DFT results

compound; symmetry; system; method; remark; result; experiment
Au3Ag3Sn2; Pmm2, #25; +1.6% uniaxial strain along [010], other dimensions held; PET-OMAD-S (machine-learned potential); -; "elastic strain energy 2.066 meV/atom; axial stress under uniaxial loading (tensile positive) 2.098 GPa"; -
wurtzite CdTe; P63mc, #186; -; GGA-PBE; -; effective mass of electrons 0.06 m_0; CdTe (cubic, F-43m): electron mass = 0.096 m_e
Hf4ZrSe10; P-3m1; -; optB88-vdW; doubtful: the gap is so narrow that the bands may be inverted; effective mass of electrons 0.45 m_0; -
BaGaBO3H2; P63/m, #176; -; HSE06@PBE; -; theoretical electronic band gap 4.93 eV; -